{"compound": "wurtzite Al0.67Sc0.33N(0001) capacitor with Zr(0001) electrodes under short-circuit boundary conditions", "system": "8 cation planes thick, ordered alloy with zigzag chains of the rarer cation, hcp Zr strained to fit the film, single domain", "method": "PBEsol on r2SCAN+rVV10 geometries", "remark": "the same calculation in HSE06 missed its lab check; an interface reacted; a band edge may be pinned at the Fermi level", "electron barrier (interface that the polarization points away from) [eV]": 0.16, "electron barrier (interface that the polarization points toward) [eV]": 0.22, "hole barrier (interface that the polarization points away from) [eV]": 2.58, "hole barrier (interface that the polarization points toward) [eV]": 2.53}